* NaSrFe4As4 (#65): r²SCAN net spin moment 0.00 Bohr magnetons per atom